Computed values

With r2SCAN+rVV10, we obtain for a-As–Te–Se (22 at.% As, 17 at.% Te and 61 at.% Se) (remark: a learned potential made the glass) a phonon heat capacity C$_v$(100 K) in the harmonic approximation of 0.214 J/(g K), a phonon heat capacity C$_v$(150 K) in the harmonic approximation of 0.248 J/(g K), a phonon heat capacity C$_v$(200 K) in the harmonic approximation of 0.264 J/(g K), a phonon heat capacity C$_v$(250 K) in the harmonic approximation of 0.272 J/(g K), a phonon heat capacity C$_v$(300 K) in the harmonic approximation of 0.277 J/(g K) and a phonon heat capacity C$_v$(400 K) in the harmonic approximation of 0.282 J/(g K). Calculations on a-As–Sb–Te (38 at.% As, 23 at.% Sb and 39 at.% Te) with r2SCAN+rVV10 (remark: a learned potential made the glass) yield a phonon heat capacity C$_v$(500 K) in the harmonic approximation of 0.232 J/(g K) and a phonon heat capacity C$_v$(600 K) in the harmonic approximation of 0.233 J/(g K). With r2SCAN+rVV10, we obtain for amorphous Ta64Mg36 oxide (remark: a learned potential made the glass) a phonon heat capacity C$_v$(100 K) in the harmonic approximation of 0.143 J/(g K), a phonon heat capacity C$_v$(150 K) in the harmonic approximation of 0.217 J/(g K), a phonon heat capacity C$_v$(200 K) in the harmonic approximation of 0.274 J/(g K), a phonon heat capacity C$_v$(250 K) in the harmonic approximation of 0.317 J/(g K), a phonon heat capacity C$_v$(300 K) in the harmonic approximation of 0.349 J/(g K) and a phonon heat capacity C$_v$(400 K) in the harmonic approximation of 0.391 J/(g K). With r2SCAN+rVV10, we obtain for a-HfLaSrO$_x$ (Hf:La:Sr = 59:32:9) (remark: a learned potential made the glass) a phonon heat capacity C$_v$(100 K) in the harmonic approximation of 0.138 J/(g K), a phonon heat capacity C$_v$(150 K) in the harmonic approximation of 0.196 J/(g K), a phonon heat capacity C$_v$(200 K) in the harmonic approximation of 0.240 J/(g K), a phonon heat capacity C$_v$(250 K) in the harmonic approximation of 0.272 J/(g K), a phonon heat capacity C$_v$(300 K) in the harmonic approximation of 0.294 J/(g K) and a phonon heat capacity C$_v$(400 K) in the harmonic approximation of 0.322 J/(g K). Calculations on a-SiBTiO$_x$ (Si:B:Ti = 59:31:10) with r2SCAN+rVV10 (remark: a learned potential made the glass; the cells have voids) yield a phonon heat capacity C$_v$(500 K) in the harmonic approximation of 1.00 J/(g K) and a phonon heat capacity C$_v$(600 K) in the harmonic approximation of 1.07 J/(g K). With r2SCAN, we obtain for Fe–B–C amorphous alloy (79 at.% Fe, 16 at.% B and 5 at.% C) (remark: a learned potential made the glass) a phonon heat capacity C$_v$(100 K) in the harmonic approximation of 0.232 J/(g K), a phonon heat capacity C$_v$(150 K) in the harmonic approximation of 0.333 J/(g K), a phonon heat capacity C$_v$(200 K) in the harmonic approximation of 0.395 J/(g K), a phonon heat capacity C$_v$(250 K) in the harmonic approximation of 0.434 J/(g K), a phonon heat capacity C$_v$(300 K) in the harmonic approximation of 0.459 J/(g K) and a phonon heat capacity C$_v$(400 K) in the harmonic approximation of 0.489 J/(g K). Calculations on a-Si-Y-Al-O-N (cation ratio Si:Y:Al = 49:30:21, N/(N+O) = 0.18) with r2SCAN+rVV10 (remark: a learned potential made the glass) yield a phonon heat capacity C$_v$(500 K) in the harmonic approximation of 0.754 J/(g K) and a phonon heat capacity C$_v$(600 K) in the harmonic approximation of 0.795 J/(g K). Calculations on a-Ge–Se (43 at.% Ge and 57 at.% Se) with r2SCAN+rVV10 (remark: a learned potential made the glass) yield a phonon heat capacity C$_v$(100 K) in the harmonic approximation of 0.228 J/(g K), a phonon heat capacity C$_v$(150 K) in the harmonic approximation of 0.272 J/(g K), a phonon heat capacity C$_v$(200 K) in the harmonic approximation of 0.293 J/(g K), a phonon heat capacity C$_v$(250 K) in the harmonic approximation of 0.304 J/(g K), a phonon heat capacity C$_v$(300 K) in the harmonic approximation of 0.311 J/(g K) and a phonon heat capacity C$_v$(400 K) in the harmonic approximation of 0.318 J/(g K). With r2SCAN+rVV10, we obtain for amorphous Si38Zr36La26 oxide (remark: a learned potential made the glass) a phonon heat capacity C$_v$(500 K) in the harmonic approximation of 0.563 J/(g K) and a phonon heat capacity C$_v$(600 K) in the harmonic approximation of 0.587 J/(g K). Calculations on a-SiKPO$_x$ (Si:K:P = 54:30:16) with r2SCAN+rVV10 (remark: a learned potential made the glass) yield a phonon heat capacity C$_v$(100 K) in the harmonic approximation of 0.327 J/(g K), a phonon heat capacity C$_v$(150 K) in the harmonic approximation of 0.460 J/(g K), a phonon heat capacity C$_v$(200 K) in the harmonic approximation of 0.567 J/(g K), a phonon heat capacity C$_v$(250 K) in the harmonic approximation of 0.655 J/(g K), a phonon heat capacity C$_v$(300 K) in the harmonic approximation of 0.729 J/(g K) and a phonon heat capacity C$_v$(400 K) in the harmonic approximation of 0.840 J/(g K). Calculations on amorphous Fe73B20Ni7 with r2SCAN (remark: a learned potential made the glass) yield a phonon heat capacity C$_v$(100 K) in the harmonic approximation of 0.230 J/(g K), a phonon heat capacity C$_v$(150 K) in the harmonic approximation of 0.331 J/(g K), a phonon heat capacity C$_v$(200 K) in the harmonic approximation of 0.393 J/(g K), a phonon heat capacity C$_v$(250 K) in the harmonic approximation of 0.431 J/(g K), a phonon heat capacity C$_v$(300 K) in the harmonic approximation of 0.456 J/(g K) and a phonon heat capacity C$_v$(400 K) in the harmonic approximation of 0.485 J/(g K). Calculations on amorphous B62Ca21Si17 oxynitride with 32% N with r2SCAN+rVV10 (remark: a learned potential made the glass) yield a phonon heat capacity C$_v$(500 K) in the harmonic approximation of 1.07 J/(g K) and a phonon heat capacity C$_v$(600 K) in the harmonic approximation of 1.16 J/(g K). With r2SCAN+rVV10, we obtain for a-Ge–Te–Se (33 at.% Ge, 16 at.% Te and 51 at.% Se) (remark: a learned potential made the glass) a phonon heat capacity C$_v$(500 K) in the harmonic approximation of 0.289 J/(g K) and a phonon heat capacity C$_v$(600 K) in the harmonic approximation of 0.291 J/(g K). With r2SCAN, we obtain for amorphous Ni61Pt22B17 (remark: a learned potential made the glass) a phonon heat capacity C$_v$(500 K) in the harmonic approximation of 0.294 J/(g K) and a phonon heat capacity C$_v$(600 K) in the harmonic approximation of 0.298 J/(g K). Calculations on a-Ge–As–Se (32.5 at.% Ge, 10 at.% As and 57.5 at.% Se) with r2SCAN+rVV10 (remark: a learned potential made the glass) yield a phonon heat capacity C$_v$(100 K) in the harmonic approximation of 0.221 J/(g K), a phonon heat capacity C$_v$(150 K) in the harmonic approximation of 0.266 J/(g K), a phonon heat capacity C$_v$(200 K) in the harmonic approximation of 0.289 J/(g K), a phonon heat capacity C$_v$(250 K) in the harmonic approximation of 0.301 J/(g K), a phonon heat capacity C$_v$(300 K) in the harmonic approximation of 0.308 J/(g K) and a phonon heat capacity C$_v$(400 K) in the harmonic approximation of 0.316 J/(g K). With r2SCAN, we obtain for Fe–B–C amorphous alloy (73 at.% Fe, 22 at.% B and 5 at.% C) (remark: a learned potential made the glass) a phonon heat capacity C$_v$(500 K) in the harmonic approximation of 0.532 J/(g K) and a phonon heat capacity C$_v$(600 K) in the harmonic approximation of 0.543 J/(g K).